Within TASK, S on Si's site near the interface of SiO2 on Si(001) (model 3) (at a depth of 3.7 Å in the Si from interface 1) (remark: one site in one model; the same calculation in HSE06 missed its lab check) is found to have a +1/0 CTL with respect to the VBM of Si of 0.57 eV.